DFT results

DFT (r2SCAN) run on H5K3Mg in P4/mmm, neutral hydrogen monovacancy (V_{H}) finished: energy to create a vacancy of the most electronegative constituent = 1.10 eV, total magnetic moment change ΔM upon vacancy formation = 1 μ_B